{"formula": "Hf3NbCN3", "sg": "P4/mmm, tetragonal", "xc": "PBEsol", "remark": "without LO-TO splitting", "highest zone-center phonon [cm-1]": 672}
{"formula": "BaLa2TiO6", "sg": "C2/m, monoclinic", "xc": "PBEsol", "remark": "without LO-TO splitting", "highest zone-center phonon [cm-1]": 652}
{"formula": "MgLi2SnTe4", "sg": "I-4", "xc": "PBEsol", "remark": "without LO-TO splitting", "highest zone-center phonon [cm-1]": 331}
{"formula": "potassium hexafluorotantalate(V)", "sg": "Fm-3m, cubic", "xc": "HSE06", "remark": "doubtful: it includes the strain energy of another functional's geometry", "energy relative to the R-3 structure [meV/atom]": 0.01}
{"formula": "CdSiN2", "sg": "I-42d, tetragonal", "case": "under 2 GPa pressure", "xc": "PBEsol", "volume [Å³/atom]": 11.6}
{"formula": "Ga3AlBAs5", "sg": "Imm2, orthorhombic", "xc": "LDA", "formation energy [eV/atom]": -0.17}
{"formula": "Mn2CoZn", "sg": "P4mm, tetragonal", "xc": "PBEsol+SOC", "magnetic moment [μB/atom]": 1.67}
{"formula": "GaGeP", "sg": "P3m1", "xc": "r²SCAN", "lowest optical phonon at the zone centre (negative if imaginary) [cm⁻¹]": 66.95}
{"formula": "Na2Sc2SeTe3", "sg": "C2", "xc": "HSE06", "calculated smallest direct gap [eV]": 2.916}
{"formula": "VPd2Ni2", "sg": "C2/m", "xc": "HSE06", "remark": "without LO-TO splitting", "highest zone-center phonon [cm-1]": 248}
{"formula": "TiPtCuAl", "sg": "F-43m, cubic", "xc": "EAM (force field)", "lowest optical phonon at the zone centre (negative if imaginary) [cm⁻¹]": 120.6}
{"formula": "Y2S", "sg": "P4/nmm, tetragonal", "xc": "SG4", "density of states within about 0.2 eV of the Fermi level [states/eV per atom]": 0.837}
{"formula": "BaMg4Sn2Si", "sg": "P4/mmm, tetragonal", "xc": "PBEsol", "volume [Å³/atom]": 25.7}
{"formula": "RhNiCu", "sg": "P3m1, trigonal", "xc": "LDA", "density of states within about 0.2 eV of the Fermi level [states/eV per atom]": 1.415, "mean Fermi velocity [10⁵ m/s]": 2.558, "spin polarisation near the Fermi level [%]": -17.01, "largest spin moment on one atom [μB]": 0.502}
{"formula": "LuBi2O4Cl", "sg": "P4/mmm, tetragonal", "xc": "r²SCAN", "calculated band gap [eV]": 1.83}
{"formula": "Li3AgBr3I", "sg": "Cm", "xc": "r²SCAN", "lowest optical phonon at the zone centre (negative if imaginary) [cm⁻¹]": 37.94, "mean electronic relative permittivity": 3.079, "long-wavelength refractive index (mean over directions)": 1.755}